Computed values

When Ca₅InGa₂ in I4/mcm, No. 140 is calculated with r2SCAN, the bulk modulus K is 32 GPa.

When VCoAl₂ in P4/mmm, No. 123 is calculated with r2SCAN, the bulk modulus K is 158 GPa.